DFT results

Formula  Symmetry  Case  Theory  Result
triclinic lithium cobalt fluorosulfate  P1̄  T/K = 600  r²SCAN+U  κ_lat (a axis) 1.8 W m-1 K-1; κph ∥ b 2.0 W m-1 K-1; κph ∥ c 1.6 W m-1 K-1
rhombohedral CsHoS₂  R3̄m  T/K = 600  r²SCAN+rVV10  lattice heat conductivity 1.8 W m-1 K-1; isotopically pure lattice thermal conductivity 1.8 W m-1 K-1; lattice thermal conductivity at a grain size of 100 nm 1.5 W m-1 K-1; thermal diffusivity due to phonons 1.3 mm²/s; ρc_v 1.45 MJ/(m³ K); mode-heat-capacity-weighted average anharmonic linewidth as a percentage of frequency 4.0